The N_O-Cl_O complex in m-ZrO2 (charge -1, spin 1/2, on the O site with 4 Zr at a mean 2.21 Å and the O site with 3 Zr at a mean 2.09 Å, about C1 symmetry, nucleus: Zr with 7 O at 2.04 to 2.31 Å, 3.27 Å from the atom with the most spin) was studied in DFT-HSE06 (remark: hardly checked against measurements for such a metal; much of the isotropic part may be the PAW potential's error; the isotropic part is numerically unsure by about 3 MHz; the orbital term is left out, and may be large; the isotropic part lacks core polarization), where its smallest-magnitude principal value of the ⁹¹Zr hyperfine tensor equals 3.01 MHz, its intermediate-magnitude principal value of the ⁹¹Zr hyperfine tensor equals 4.59 MHz and its zirconium-91 principal hyperfine coupling (largest in magnitude) equals 5.56 MHz.